Calculated properties

[r2SCAN+rVV10] YTeI (space group No. 59): static dielectric constant ε0 = 11.5
[r2SCAN+rVV10] K2MoO3S (space group No. 12): static dielectric constant ε0 = 6.3
[r2SCAN+rVV10] AgScS2 (space group No. 227): static dielectric constant ε0 = 26.1
[r2SCAN+D4] neodymium oxide bromide (NdOBr) (space group No. 129): static dielectric constant ε0 = 12.4
[DFT (r2SCAN)] K3Y(BO3)2 (space group Pnnm): static dielectric constant ε0 = 8.9
[r2SCAN+rVV10] NiGe2Se4 (space group No. 10): static dielectric constant ε0 = 11.2
[DFT (r2SCAN)] barium zinc oxide (BaZnO2) (space group No. 152): static dielectric constant ε0 = 13.6
[r2SCAN+rVV10] stannite Cu2ZnSiTe4 (space group I-42m): static dielectric constant ε0 = 12.7
[DFT (r2SCAN)] NaSnN (space group No. 186): static dielectric constant ε0 = 12.2
[DFT (r2SCAN)] Na2Mg(PO4)F (space group No. 60): static dielectric constant ε0 = 6.4
[r2SCAN+rVV10] RbAl3Te5 (space group No. 8): static dielectric constant ε0 = 9.7
[r2SCAN+rVV10] rubidium beryllium borate fluoride (RbBe2(BO3)F2) (space group No. 155): static dielectric constant ε0 = 4.7
[DFT (r2SCAN)] Li2(BH4)Br (space group No. 33): static dielectric constant ε0 = 5.7
[r2SCAN+rVV10] Na2TiS3 (space group No. 12): static dielectric constant ε0 = 33.2
[r2SCAN+rVV10] K3SiF7 (space group P4/mbm): static dielectric constant ε0 = 6.7
[DFT (r2SCAN)] LuAu2ScO4 (space group No. 10): static dielectric constant ε0 = 13.0
[r2SCAN+rVV10] Hg2SnBr6 (space group No. 12): static dielectric constant ε0 = 43.3
[DFT (r2SCAN)] Rb3TaO4 (space group No. 5): static dielectric constant ε0 = 6.3
[r2SCAN+rVV10] β-TeI (space group C2/m): static dielectric constant ε0 = 30.1
[r2SCAN+rVV10] PI3 (space group R-3): static dielectric constant ε0 = 6.7 [expt.: PI3 (P63): static permittivity = 3.66 (293 K, at 375 MHz)]
[DFT (r2SCAN)] LiV2TcO9 (space group P4/n): static dielectric constant ε0 = 20.9
[hybrid DFT (HSE06)] Li4(CN2)F2 (space group No. 53): static dielectric constant ε0 = 5.2
[DFT (r2SCAN)] Rb2SrSb2O7 (space group No. 139): static dielectric constant ε0 = 12.5
[DFT (r2SCAN)] TlVO2(TeO3) (space group Pna21): static dielectric constant ε0 = 19.2
[DFT (r2SCAN)] TlUVO6 (space group No. 14): static dielectric constant ε0 = 18.4
[r2SCAN+D4] YBi2O3Cl3 (space group P21/m): static dielectric constant ε0 = 23.5
[r2SCAN+rVV10] Ba2MgCl6 (space group No. 189): static dielectric constant ε0 = 19.7
[r2SCAN+rVV10] Ba2BiBrCl6 (space group No. 44): static dielectric constant ε0 = 30.8
[DFT (r2SCAN)] KMg2Zn2P3 (space group R-3m): static dielectric constant ε0 = 83.9
[r2SCAN+rVV10] Ra2SrCl6 (space group No. 71): static dielectric constant ε0 = 6.9
[DFT (r2SCAN)] Tl3CuSn2S6 (space group No. 173): static dielectric constant ε0 = 25.7
[DFT (r2SCAN)] K3BF6 (space group No. 225): static dielectric constant ε0 = 11.9